DFT results

formula, system, functional, largest harmonic wavenumber [cm⁻¹]
[Ga(C7H6N2)(OH)(H2O)4]²⁺(aq), "octahedral, singlet, ligand bound by 1 ring N, protonated at ring N; ligand, in any protonation state: benzimidazole", B3LYP-D4/C-PCM with no outer waters, 3819
aqueous-phase [Pd(C5H7O2)(OH)(H2O)], "square planar, singlet, ligand bound by 2 carbonyl O; ligand, in any protonation state: acetylacetonate", B3LYP-D4/C-PCM with no outer waters, 3799
monoanion [Au(C2H4NO2)(OH)]⁻ in water solution, "linear, singlet, ligand bound by 1 amine N; ligand, in any protonation state: glycinate", B3LYP-D4/C-PCM with no outer waters, 3787